{"compound": "Co(C2H5)Cl adsorbed on Co(0001)", "method": "rev-vdW-DF2", "shortest bond from adsorbate Co to surface Co [Å]": 2.24, "shortest bond from adsorbate C to surface Co [Å]": 2.23, "shortest bond from adsorbate Cl to surface Co [Å]": 2.33, "Co-C bond length within the adsorbate [Å]": 1.95, "longest C-H bond length within the adsorbate [Å]": 1.14, "C-C bond length within the adsorbate [Å]": 1.53}